First-principles data

LiMnSb [P4/nmm], neutral hydrogen at an interstitial site, 24 atoms per supercell
functional: AM05
net spin moment of the cell: 1 μB
largest spin moment on one atom: 3.958 μB

CuSeO4 [C2/c], Te substituting for Se, 1 in 6
functional: r2SCAN
net spin moment of the cell: 6 μB
largest spin moment on one atom: 0.696 μB

AlVO4 [C2/m], vanadium-site germanium, 1/6 substitution
functional: TASK
net spin moment of the cell: 1 μB
largest spin moment on one atom: 0.686 μB

MgSeO4 [I-4], selenium-site niobium, 1/8 substitution
functional: optB88-vdW
net spin moment of the cell: 1 μB
largest spin moment on one atom: 0.202 μB

La4LuScO9 [Cm], F substituting for O (site 7 of 9), 1 in 18
functional: mBEEF
net spin moment of the cell: 0.999 μB
largest spin moment on one atom: 0.241 μB

Mg2Cd2ZnS5 [Cm], zinc-site silver, 1/5 substitution
functional: r2SCAN
net spin moment of the cell: 1 μB
largest spin moment on one atom: 0.223 μB

8H-SiC, silicon-site iridium (site 3 of 4), 12.5% Ir doping
functional: TPSS
remark: doubtful
net spin moment of the cell: 0.002 μB
largest spin moment on one atom: 0.001 μB

YCuO3 [Pnma], neutral oxygen monovacancy (next to 1 Cu), 40 atoms per supercell
functional: r2SCAN
net spin moment of the cell: 2 μB
largest spin moment on one atom: 0.478 μB

CdGa2SiO6 [P-3m1], neutral Ga vacancy, 40-atom cell
functional: r2SCAN+D3(BJ)-ATM
net spin moment of the cell: 3 μB
largest spin moment on one atom: 0.815 μB

corundum-type V2O3 [R-3c], oxygen-site sulfur, 1/24 substitution
functional: HISS
net spin moment of the cell: 32 μB
largest spin moment on one atom: 1.679 μB

NaFe2BiO6 [R3], neutral Bi vacancy, 40-atom cell
functional: r2SCAN+rVV10
net spin moment of the cell: 29 μB
largest spin moment on one atom: 3.173 μB

ZnBr2 [P4_2/nmc], zinc-site copper, 1/8 substitution
functional: r2SCAN+D4
net spin moment of the cell: 1 μB
largest spin moment on one atom: 0.461 μB

titanite-type CaGe2O5 [C2/c], Co substituting for Ge (6-fold site), 1 in 8
functional: r2SCAN
net spin moment of the cell: 1 μB
largest spin moment on one atom: 0.634 μB

Sr4HfO6 [R-3c], neutral strontium monovacancy (6-fold site), 44 atoms per supercell
functional: PBEsol
net spin moment of the cell: 2 μB
largest spin moment on one atom: 0.186 μB

BaSc2Ni9 [R-3m], Lu substituting for Sc, 12.5% Lu
functional: SOGGA
remark: doubtful
net spin moment of the cell: 3.497 μB

ε-InSe, selenium-site chromium (site 1 of 2), 1/16 substitution
functional: optB88-vdW+U
net spin moment of the cell: 3.998 μB
largest spin moment on one atom: 4.275 μB